| compound | space group | case | method | remark | result |
|---|---|---|---|---|---|
| MgZn₂S₃ | Imm2, orthorhombic | - | OFR2 | doubtful: it includes the strain energy of another functional's geometry | formation energy -1.10 eV per atom |
| HfCoNiZn | F-43m, cubic | - | GGA-PBEsol | - | volume 13.2 Å³ per atom |
| Cu₂CoBr₄ | I-42m, tetragonal | - | HSE | - | calculated band gap 2.78 eV |
| Li2TeCl6 | P-31m | - | LDA | - | calculated widest gap near the Fermi level 2.608 eV; calculated gap between filled and empty levels 2.608 eV |
| calcium tungsten oxide | C2/c, monoclinic | Re_{W} defect, site fraction 1/4 | r²SCAN | - | net spin moment of the cell 1 μB |
| Sc₄InBiN₂(11-20) | P-6m2, hexagonal | 8.2 Å thick | LDA | - | density of states within about 0.2 eV of the Fermi level 0.672 states/eV per atom |
| AlPSe₃ | R3, rhombohedral | - | r²SCAN+D3(BJ) | - | mean electron effective mass 0.32 electron masses |
| BaIrS₂ | Cmcm, orthorhombic | - | HSE | doubtful: it includes the strain energy of another functional's geometry | formation energy -1.25 eV per atom |